Within r²SCAN+rVV10, the reaction NH3 → NH2* + H* (dissociative adsorption) on bare GaAs(110) (1.35 nm² cell) is found to have a d(H–As) at the TS (bond formed) of 1.69 Å, a d(N–Ga) at the TS (bond formed) of 1.89 Å, a transition-state interatomic distance of the H–N bond broken in the reaction of 1.56 Å and a lower bound on ν‡ (imaginary mode, absolute value) of 829 cm⁻¹.